Calculated properties

With PET-OMAD-S (machine-learned potential), we obtain for Nb2AsP (#8) (uniaxially strained by +1% along [100]) an E(ε) − E(0) of 0.750 meV per atom and a σ_uniaxial (tensile > 0) of 1.513 GPa.
Calculations on Hg2Cd2STe3 (#6) ((100) in-plane biaxial strain of +1.2%) with PBEsol yield an E(ε) − E(0) of 1.132 meV per atom and a mean in-plane stress (negative in compression) of 0.454 GPa.
With PBE, we obtain for 6H-TiBaO3 ((0001) in-plane biaxial strain of -2%) an E(ε) − E(0) of 10.75 meV per atom and a mean in-plane stress (negative in compression) of -6.415 GPa.
With PBEsol, we obtain for SnZnCdO4 (#74) ((010) in-plane biaxial strain of -0.8%) an E(ε) − E(0) of 1.272 meV per atom and a mean in-plane stress (negative in compression) of -1.765 GPa.
With MACE-MPA-0 (machine-learned potential), we obtain for GeC5Si2 (#8) (+2% strain along the [100] axis, no transverse cell relaxation) an E(ε) − E(0) of 5.814 meV per atom and a σ_uniaxial (tensile > 0) of 9.438 GPa.
Calculations on α-Ga2O3 (R-3c) (+1.5% uniaxial strain along [1-100], other dimensions held) with MACE-MPA-0 (machine-learned potential) yield an E(ε) − E(0) of 2.300 meV per atom and a σ_uniaxial (tensile > 0) of 4.840 GPa.
With r²SCAN+D3(BJ)-ATM, we obtain for tetragonal perovskite NbKO3 (uniaxially strained by -1.5% along [110]) an E(ε) − E(0) of 2.424 meV per atom and a σ_uniaxial (tensile > 0) of -4.011 GPa.
Calculations on Cu2GaAlO4 (C2/m) (-1.5% biaxial strain in the (001) plane) with PBE yield an E(ε) − E(0) of 6.503 meV per atom.
Calculations on 19H-SiC ((11-20) in-plane biaxial strain of +0.75%) with r²SCAN yield an E(ε) − E(0) of 2.024 meV per atom and a mean in-plane stress (negative in compression) of 4.247 GPa.
With PET-MAD-S 1.6 (machine-learned potential), we obtain for K2NiF4-type ZrSr2O4 ((001) in-plane biaxial strain of +0.8%) an E(ε) − E(0) of 1.516 meV per atom and a mean in-plane stress (negative in compression) of 1.928 GPa.
With LAK, we obtain for Ga2In4P3Sb3 (#8) ((001) in-plane biaxial strain of -0.8%) an E(ε) − E(0) of 1.225 meV per atom and a mean in-plane stress (negative in compression) of -0.814 GPa.
With EAM (force field), we obtain for Fe5Pt3Ni4 (Pm) (+1.2% biaxial strain in the (001) plane) an E(ε) − E(0) of 2.983 meV per atom and a mean in-plane stress (negative in compression) of 2.930 GPa.
Calculations on Ga6N5P (#8) ((001) in-plane biaxial strain of +4.5%) with PBEsol yield an E(ε) − E(0) of 43.17 meV per atom and a mean in-plane stress (negative in compression) of 11.56 GPa.
Calculations on open-framework Si (Si24) (#63) ((100) in-plane biaxial strain of +3%) with SevenNet-0 (machine-learned potential) yield an E(ε) − E(0) of 14.97 meV per atom and a mean in-plane stress (negative in compression) of 3.517 GPa.
With PBEsol, we obtain for Ti2ZrHfSe8 (#21) ((010) in-plane biaxial strain of -0.75%) an E(ε) − E(0) of 1.989 meV per atom and a mean in-plane stress (negative in compression) of -1.646 GPa.
With MACE-MPA-0 (machine-learned potential), we obtain for spinel Cr2FeO4 ((001) in-plane biaxial strain of -2%) an E(ε) − E(0) of 5.209 meV per atom and a mean in-plane stress (negative in compression) of -3.760 GPa.
Calculations on GaAlP2 (P-4m2) (+0.8% uniaxial strain along [100]) with PBE yield an E(ε) − E(0) of 0.500 meV per atom and a σ_uniaxial (tensile > 0) of 1.014 GPa.
With PBE, we obtain for GeSi3 (#160) ((0001) in-plane biaxial strain of -1%) an E(ε) − E(0) of 2.671 meV per atom and a mean in-plane stress (negative in compression) of -2.054 GPa.
Calculations on GaIn5P2Sb4 (#8) ((001) in-plane biaxial strain of -2%) with PBE yield an E(ε) − E(0) of 7.533 meV per atom and a mean in-plane stress (negative in compression) of -1.939 GPa.
Calculations on Fe3Co3PtNi5 (Pm) (+2.4% uniaxial strain along [001]) with EAM (force field) yield an E(ε) − E(0) of 2.168 meV per atom and a σ_uniaxial (tensile > 0) of 2.544 GPa.
Calculations on quartz (SiO2) (#154) ((0001) in-plane biaxial strain of +1%) with PBEsol+D3(BJ) yield an E(ε) − E(0) of 0.644 meV per atom and a mean in-plane stress (negative in compression) of 0.827 GPa.
Calculations on a sheet of SnSSe (-1.2% biaxial strain in its plane) with PBE+D3(BJ) yield an E(ε) − E(0) of 3.639 meV per atom and a mean in-plane 2D stress (positive = tensile) of -1.054 N/m.
Calculations on ScGaN2 (R-3m) (+1% biaxial strain in the (10-10) plane) with PBEsol yield an E(ε) − E(0) of 2.700 meV per atom and a mean in-plane stress (negative in compression) of 4.328 GPa.
Calculations on Hg6SeTe5 (P3m1) (+1.2% shear strain between [1-100] and [0001]) with Stillinger-Weber (force field) yield an E(ε) − E(0) of 0.196 meV per atom and a shearing stress of 0.155 GPa.